DFT results

InAs (space group F-43m, #216), (001)[100] shear loading, all other σ_ij = 0
functional: DFT-r2SCAN
remark: this method missed its lab check
theoretical shear strength normalised by the shear modulus: 0.232

WO2Cl2 adsorbed on Si-terminated tetragonal WSi2(112) precovered with 14.5 Si per nm², 1.24 nm² cell
functional: rev-vdW-DF2
remark: the surface itself rearranges; the search may have missed a lower arrangement of the layer
total net Bader charge summed over the adsorbate atoms: -0.88 e
ΔΦ (after minus before adsorption): 0.47 eV
wavenumber of the stiffest harmonic adsorbate mode: 991 cm⁻¹

reaction Co(iPr-amd)2(g) → Co(s) + HiPr-amd(g) + CH3CH(CH3)NCCH2(g) + CH3CN(g) + 1/2 C2H4(g) + H2(g), HiPr-amd: N,N'-diisopropylacetamidine, iPr-amd: N,N'-diisopropylacetamidinate
functional: ωB97M(2) with measured sublimation enthalpies
remark: the same calculation in ωB97M-V missed its lab check
ΔH_298K for the reaction: 2.61 eV

aqueous cleavage of the Si-Si bond of SiH2(NH2)-SiH3 (a cluster model of silicon-rich nitride) by F⁻, explicit solvation by 3 further H2O, 1 mol dm⁻³ etchant, by an associative mechanism
functional: r²SCAN-D4/SMD//B3LYP-D4
remark: this method missed its lab check
effective activation Gibbs energy at 25 °C (maximum rise above the lowest preceding minimum, reactants included): 61.2 kJ/mol
log10 k (Eyring, per bond, k in s⁻¹, 25 °C, 1 M etchant): 2.1

amorphous In-Zn-O with In:Zn = 2:1, In atom (bonded to 5 O; 3.83 Å from the defect) at an O vacancy holding one H (charge +1; as H on metal; the missing O was bonded to 3 In; nearest metals In at 1.7 Å, In at 2.0 Å, In at 3.3 Å, Zn at 3.5 Å and In at 3.6 Å)
functional: LAK on r²SCAN geometries
remark: such values missed their lab check, which had only other elements; a learned potential made the glass; includes a lasting rearrangement of the glass
¹¹⁵In quadrupolar coupling constant C_Q: -68 MHz

isolated Au atom on a WSe2 monolayer under 1.5% in-plane biaxial tensile strain
functional: HSE06//r²SCAN+rVV10
remark: the same calculation in r2SCAN+rVV10 missed its lab check on barriers
minimum activation energy for surface diffusion by hopping: 0.006 eV

monoclinic HfO2 (space group P21/c), In on Hf's site next to S on O's site, charge 0, spin 1/2, on the O site with 3 Hf at a mean 2.08 Å, about C1 symmetry, nucleus: O with 2 Hf at 2.06 to 2.07 Å, 1 In at 2.34 Å and 1 S at 2.36 Å, 2.36 Å from the atom with the most spin
functional: DD-PBE0 on HSE06 geometries
remark: this charge is never the stable one
isotropic ¹⁷O hyperfine constant A_iso: -62.9 MHz
¹⁷O anisotropic HFCC A_aniso (A∥ = A_iso + 2A_aniso): -58.9 MHz
¹⁷O quadrupolar coupling constant C_Q: -4.98 MHz
∫(ρ↑ − ρ↓) dV over the atom's Voronoi cell: 0.356 electrons

PtSSe (S-Pt-Se from the bottom) on PtSe2 bilayer with the PtSe2 layer on AbC and the PtSSe layer on BcA sites, stacking order: bottom → top, anions: uppercase, in-plane lattices: strained to match
functional: HSE06-D3(BJ) on r²SCAN+rVV10 geometries
remark: not checked against measurements
electrostatic potential step Δφ across the slab (vacuum above minus below): 649.3 mV